Calculated properties

Calculations on In3Ga5P2As6 in R3m with CAM-B3LYP yield a calculated band gap of 2.94 eV.

Calculations on Au1 Ca1 Ga1 Sr1 in R3m with HSE06 yield a calculated band gap of 0.00 eV.

With HSE06, we obtain for ScBiS3 in R3c a calculated band gap of 2.46 eV.

Calculations on ordered HgS0.8Se0.2 in I-4 with HSE06 yield a calculated band gap of 0.26 eV.

With PBEsol, we obtain for BeNa2I3Br in Cm a calculated band gap of 3.67 eV.

With PBEsol, we obtain for La2 Mg1 O6 Si1 in R-3 a calculated band gap of 4.00 eV.

With RS-DDH, we obtain for Br1 Cl1 Cs2 I2 Mg1 in Immm a calculated band gap of 5.59 eV.

With r2SCAN, we obtain for Cu2SnCl6 in R-3 a calculated band gap of 1.06 eV.

With HSE06, we obtain for C1 Hf1 N1 V1 in P-6m2 (with the lattice vectors of HfNbCN) a calculated band gap of 0.00 eV.

Calculations on ordered Mo0.25W0.75Te2 in P-6m2 with DD-PBE0 yield a calculated band gap of 1.38 eV.

With AM05, we obtain for HgIn2Te3Se in Cm a calculated band gap of 0.48 eV.

Calculations on ordered AlP0.6As0.4 in R3m ((0001) biaxial strain, ε = -1.2%) with SCAN0 yield a calculated band gap of 2.82 eV.

Calculations on C1 Si3 in P3m1 (5 GPa) with GFN1-xTB (tight binding) yield a calculated band gap of 0.00 eV.

Calculations on ordered Mg0.2Cd0.8S0.4Se0.6 in Imm2 ((001) biaxial strain, ε = -3%) with r2SCAN yield a calculated band gap of 1.43 eV.

With HSE06+D3, we obtain for Cl1 O1 Sb1 in P4/nmm a calculated band gap of 2.71 eV.

Calculations on Ag3As11 in Cm (-2% biaxial strain in the (001) plane) with r2SCAN yield a calculated band gap of 0.45 eV.

With AM05, we obtain for As6 Ga5 In1 in P31m a calculated band gap of 0.22 eV.

With optB88-vdW, we obtain for Pb1 Pd5 in R32 a calculated band gap of 0.00 eV.

With HSE06, we obtain for LaCuO3 in R-3c (-1.2% uniaxial strain along [0001]) a calculated band gap of 0.00 eV.

With HISS+SOC, we obtain for Mg4 Se2 Sn1 Te3 in R3m (+2% equibiaxial strain in (0001), other strain components zero) a calculated band gap of 0.53 eV.

With optPBE-vdW, we obtain for Ca1 Sn2 in P-3m1 a calculated band gap of 0.00 eV.

Calculations on HfZrSe2Te2 in P3m1 with rVV10 yield a calculated band gap of 0.00 eV.

Calculations on ordered Na2InP0.5Sb0.5 in Amm2 with r2SCAN+SOC yield a calculated band gap of 0.00 eV.

With HSE06, we obtain for ZrTi2Al4 in I4/mmm a calculated band gap of 0.00 eV.

Calculations on Br1 I1 Pb1 in R-3m (+2% equibiaxial strain in (0001), other strain components zero) with revTPSS yield a calculated band gap of 2.31 eV.

With HSE06, we obtain for Ag1 Cu1 Sr1 Zn1 in R3m a calculated band gap of 0.00 eV.

With MS0, we obtain for BaSr2Al3Sn3H3 in R3 a calculated band gap of 0.90 eV.

With MS-B86bl, we obtain for 2H-CuAlO2 in P63/mmc (-4.5% uniaxial strain along [1-100]) a calculated band gap of 1.86 eV.

With HSE06, we obtain for ordered Sc0.25In0.5Al0.25N in R-3m a calculated band gap of 3.03 eV.

With HSE06, we obtain for As6 Cu1 Pd1 Zr4 in I-42m a calculated band gap of 0.00 eV.

With PBEsol+DMFT, we obtain for ordered Mo0.5W0.5GeSi in Cmmm a calculated band gap of 0.00 eV.

Calculations on Ag1 Ca1 Se4 Sr1 Y1 in P2/m ((001) biaxial strain, ε = +1.6%) with PBE0 yield a calculated band gap of 2.60 eV.